r²SCAN+rVV10 gives CsNaPaBr6 [P-31c] a ΔHf of -1.81 eV atom⁻¹.